DFT results

CdMnTe₂ (No. 6) | r2SCAN meta-GGA | net magnetic moment μ 0.0 μ_B/atom
orthorhombic perovskite LaMnO₃, (001) in-plane biaxial strain of +0.8% | r2SCAN meta-GGA | net magnetic moment μ 0.8 μ_B/atom
tolbachite (CuCl₂), strained +3% in shear between [100] and [010] | GGA-PBEsol | net magnetic moment μ 0.0 μ_B/atom
MoNi₂Sn (No. 225), (001)-plane biaxial strain: +1.5%, cell clamped out of plane | LDA (VWN) | net magnetic moment μ 0.2 μ_B/atom
HfMn3Fe3SiGe5 (P2), +0.8% biaxial strain in the (100) plane | r2SCAN meta-GGA | net magnetic moment μ 1.0 μ_B/atom
Ge₂V₂Te₅ (No. 164) | DFT-LDA | net magnetic moment μ 0.5 μ_B/atom
TaNb₃Ni₂C (No. 227) | GGA-PBE | net magnetic moment μ 0.0 μ_B/atom
Mn₃GaN (No. 123), (001) in-plane biaxial strain of +3% | GGA-PBEsol (remark: not the ground state) | net magnetic moment μ 0.0 μ_B/atom
Cd₂MnO₄ (No. 69) | GGA-PBEsol | net magnetic moment μ 0.0 μ_B/atom
RuRhCo6 (Pmm2), +5.4% shear strain between [010] and [001] | r2SCAN meta-GGA | net magnetic moment μ 1.4 μ_B/atom
CrAsBr (P-6m2), on the lattice of MoAsBr | rev-vdW-DF2 | net magnetic moment μ 0.5 μ_B/atom
Pb₂PtMoCl₁₂ (No. 12) | GGA-PBE | net magnetic moment μ 0.1 μ_B/atom